HSE run on LiNbO3-type MgTiO3 (space group R3c), Ni substituting for Ti, 1 in 8 finished: cell length a = 5.041 Å, c-axis length = 13.59 Å, average nearest-neighbor distance at the 3-coordinate dopant site = 1.864 Å, volume change per atom = -1.509 %
r²SCAN run on SiGe3 (space group I-42d) finished: cell length a = 5.607 Å, c-axis length = 11.21 Å, ρ = 4.634 g/cm^3, mean nearest-neighbor separation = 2.415 Å, average bond length from Si to its 4 closest atoms = 2.402 Å
r²SCAN run on Ni3Pt4TiSi8 (space group Pm) finished: cell length a = 5.973 Å, lattice parameter b = 3.490 Å, c-axis length = 10.81 Å
r2SCAN+D3(BJ) run on Zr3HfS4Se4 (space group P3) finished: cell length a = 7.436 Å, c-axis length = 6.024 Å